{"formula": "K2CdO2", "sg": "Pbcn", "xc": "DD-r²SCANH with spin-orbit coupling", "energy by which the lowest direct gap exceeds the band gap with the DD-r2SCANH functional [eV]": 0.06}
{"formula": "Ag2WS4 (silver tetrathiotungstate)", "sg": "No. 121", "xc": "DD-r²SCANH with spin-orbit coupling", "energy by which the lowest direct gap exceeds the band gap with the DD-r2SCANH functional [eV]": 0.37}
{"formula": "CaP (calcium monophosphide)", "sg": "No. 189", "xc": "DD-r²SCANH", "energy by which the lowest direct gap exceeds the band gap with the DD-r2SCANH functional [eV]": 0.76}
{"formula": "CdAs2O6 (cadmium metaarsenate)", "sg": "No. 162", "xc": "DD-r²SCANH with spin-orbit coupling", "energy by which the lowest direct gap exceeds the band gap with the DD-r2SCANH functional [eV]": 0.46}